First-principles data

We ran r²SCAN+rVV10 on C5H7NO3 in Fdd2 and found that its nearest neighbours (H–O) is 1.01 Å, its nearest neighbours (H–N) is 1.02 Å, its nearest neighbours (C–H) is 1.08 Å and its nearest neighbours (C–O) is 1.22 Å.
When VInCs2Br6 in Fm-3m is calculated with r²SCAN+U+rVV10, the nearest neighbours (V–Br) is 2.56 Å, the nearest neighbours (In–Br) is 3.02 Å and the nearest neighbours (Cs–Br) is 3.95 Å.
When Zn9Ni2La3 in Immm is calculated with DFT (r2SCAN), the nearest neighbours (Ni–Zn) is 2.49 Å, the nearest neighbours (Zn–Zn) is 2.50 Å and the nearest neighbours (La–Zn) is 3.04 Å.
We ran DFT (r2SCAN) on Rb2ZrP2O8 in P-3 and found that its nearest neighbours (P–O) is 1.51 Å, its nearest neighbours (Zr–O) is 2.08 Å and its nearest neighbours (Rb–O) is 2.79 Å.
When RbKOs2O8 in I-4m2 is calculated with DFT (r2SCAN), the nearest neighbours (Os–O) is 1.74 Å, the nearest neighbours (K–O) is 2.76 Å and the nearest neighbours (Rb–O) is 2.81 Å.
When AlTa2 in I4_1/amd is calculated with DFT (r2SCAN), the nearest neighbours (Ta–Al) is 2.81 Å and the nearest neighbours (Ta–Ta) is 2.81 Å.
When Li3TlPa2Se6 in C2/m is calculated with r²SCAN+rVV10, the nearest neighbours (Li–Se) is 2.63 Å, the nearest neighbours (Pa–Se) is 2.72 Å and the nearest neighbours (Tl–Se) is 3.22 Å.
When half-Heusler TiIrSb in F-43m is calculated with DFT (r2SCAN), the nearest neighbours (Ir–Sb) is 2.66 Å and the nearest neighbours (Ti–Ir) is 2.66 Å.
When Cs2Zn5(HPO4)6·4H2O in P-1 is calculated with r²SCAN+rVV10, the nearest neighbours (H–O) is 0.97 Å, the nearest neighbours (P–O) is 1.50 Å, the nearest neighbours (Zn–O) is 1.92 Å and the nearest neighbours (Cs–O) is 3.04 Å.
We ran r²SCAN+rVV10 on C10H8ClN3O4 in P2_1 and found that its nearest neighbours (H–N) is 1.06 Å, its nearest neighbours (C–H) is 1.07 Å, its nearest neighbours (O–N) is 1.22 Å, its nearest neighbours (C–O) is 1.25 Å, its nearest neighbours (C–C) is 1.36 Å and its nearest neighbours (C–Cl) is 1.73 Å.
When Ta6YC3S6 in C2/m is calculated with DFT (r2SCAN), the nearest neighbours (Ta–C) is 2.22 Å, the nearest neighbours (Ta–S) is 2.53 Å and the nearest neighbours (Y–S) is 2.70 Å.
We ran DFT (r2SCAN) on GaY2 in I4/mcm and found that its nearest neighbours (Y–Ga) is 3.09 Å.
We ran DFT (r2SCAN) on Co3Ti5 in P6_3/mcm and found that its nearest neighbours (Ti–Ti) is 2.48 Å and its nearest neighbours (Ti–Co) is 2.52 Å.
When AuSiAs in R3m is calculated with DFT (r2SCAN), the nearest neighbours (Au–Si) is 2.31 Å and the nearest neighbours (Si–As) is 2.37 Å.
When EuMnC2O6 in R-3 is calculated with r²SCAN+U, the nearest neighbours (C–O) is 1.29 Å, the nearest neighbours (Mn–O) is 2.18 Å and the nearest neighbours (Eu–O) is 2.54 Å.
When Ga5RhSc in P4/mmm is calculated with DFT (r2SCAN), the nearest neighbours (Rh–Ga) is 2.51 Å, the nearest neighbours (Ga–Ga) is 2.73 Å and the nearest neighbours (Sc–Ga) is 2.87 Å.
We ran DFT (r2SCAN) on La4RuSn3 in Pmm2 and found that its nearest neighbours (La–Ru) is 2.30 Å, its nearest neighbours (Ru–Sn) is 2.92 Å, its nearest neighbours (Sn–Sn) is 2.95 Å and its nearest neighbours (La–Sn) is 3.19 Å.
When Al3Ga4AuCa2 in P-4m2 is calculated with DFT (r2SCAN), the nearest neighbours (Ga–Al) is 2.49 Å, the nearest neighbours (Au–Ga) is 2.62 Å and the nearest neighbours (Ca–Ga) is 3.22 Å.
When YPb2LiTe4 in P2/m is calculated with r²SCAN+rVV10, the nearest neighbours (Li–Te) is 3.05 Å, the nearest neighbours (Y–Te) is 3.06 Å and the nearest neighbours (Pb–Te) is 3.22 Å.
We ran DFT (r2SCAN) on La2HfZrP4 in P2/m and found that its nearest neighbours (Hf–P) is 2.68 Å, its nearest neighbours (Zr–P) is 2.70 Å and its nearest neighbours (La–P) is 2.94 Å.
When Ni3Cu4Ge2 in P-62m is calculated with DFT (r2SCAN), the nearest neighbours (Cu–Cu) is 2.39 Å, the nearest neighbours (Cu–Ge) is 2.41 Å and the nearest neighbours (Ni–Ge) is 2.51 Å.
When TlCaI3 in Cmcm is calculated with r²SCAN+rVV10, the nearest neighbours (Ca–I) is 3.09 Å and the nearest neighbours (Tl–I) is 3.43 Å.
We ran DFT (r2SCAN) on CuRh9V2 in P4/mmm and found that its nearest neighbours (V–Rh) is 2.59 Å, its nearest neighbours (Rh–Rh) is 2.65 Å and its nearest neighbours (Rh–Cu) is 2.67 Å.
We ran DFT (r2SCAN) on Al2MoTi8 in C2/m and found that its nearest neighbours (Ti–Mo) is 2.69 Å, its nearest neighbours (Ti–Ti) is 2.71 Å and its nearest neighbours (Ti–Al) is 2.76 Å.
We ran DFT (r2SCAN) on Pd3Li2O4 in Immm and found that its nearest neighbours (Pd–O) is 2.03 Å and its nearest neighbours (Li–O) is 2.12 Å.
When MnZnCa3O6 in R-3c is calculated with r²SCAN+U, the nearest neighbours (Mn–O) is 1.91 Å, the nearest neighbours (Zn–O) is 2.15 Å and the nearest neighbours (Ca–O) is 2.35 Å.
When CrBi2Tl3Te6 in C2/m is calculated with r²SCAN+rVV10, the nearest neighbours (Cr–Te) is 2.81 Å, the nearest neighbours (Bi–Te) is 3.12 Å and the nearest neighbours (Tl–Te) is 3.34 Å.
When RbLuPo2 in R-3m is calculated with r²SCAN+rVV10, the nearest neighbours (Lu–Po) is 3.13 Å and the nearest neighbours (Rb–Po) is 3.67 Å.
We ran DFT (r2SCAN) on ZnCa2AsP in P2_1/m and found that its nearest neighbours (Zn–P) is 2.40 Å, its nearest neighbours (Zn–As) is 2.54 Å and its nearest neighbours (Ca–P) is 2.86 Å.
When AuCuPd6 in P4/mmm is calculated with DFT (r2SCAN), the nearest neighbours (Pd–Cu) is 2.70 Å, the nearest neighbours (Pd–Pd) is 2.70 Å and the nearest neighbours (Pd–Au) is 2.76 Å.
We ran r²SCAN+rVV10 on Bi2Mg2Eu in P-3m1 and found that its nearest neighbours (Mg–Bi) is 2.92 Å and its nearest neighbours (Eu–Bi) is 3.37 Å.
We ran r²SCAN+rVV10 on dipotassium triselenide (K2Se3) in Cmc2_1 and found that its nearest neighbours (Se–Se) is 2.40 Å and its nearest neighbours (K–Se) is 3.23 Å.